Ca2YWO6 [P21/c] by r2SCAN+U -> site moments (W) 0.44 μB
NiSc2B4O10 [P21/c] by r2SCAN+U -> site moments (Ni) 1.67 μB
tetragonal Cu4Pd3Ni [P4/mmm] by DFT (r2SCAN) -> site moments (Ni) 0.63 μB
Pd6PtAu3 [Pbam] by DFT (r2SCAN) -> site moments (Pt) 0.27 μB
trigonal PuCaKCl6 [P-31c] by r2SCAN+U -> site moments (Pu) 4.72 μB
VPd5P [P4/mmm] by DFT (r2SCAN) -> site moments (V) 2.01 μB
rhombohedral Np3AgLi4Se8 [R-3m] by DFT (r2SCAN) -> site moments (Ag) -0.07 μB
monoclinic In5Mn2Zr4 [P2/m] by DFT (r2SCAN) -> site moments (Mn) 3.14 μB
orthorhombic Ir2RuNi2 [Immm] by DFT (r2SCAN) -> site moments (Ni) 0.55 μB, site moments (Ru) -0.04 μB, site moments (Ir) 0.18 μB
hexagonal In2CoSc6 [P-62m] by DFT (r2SCAN) -> site moments (Co) 1.06 μB, site moments (In) -0.06 μB
rhombohedral Ru3MnCu3CaO12 [R-3] by r2SCAN+U -> site moments (Cu) 0.44 μB, site moments (Mn) 3.61 μB, site moments (Ru) -1.07 μB
Rb2Ce2TiSe6 [C2/m] by r2SCAN+rVV10 -> site moments (Ce) 0.97 μB, site moments (Ti) 0.08 μB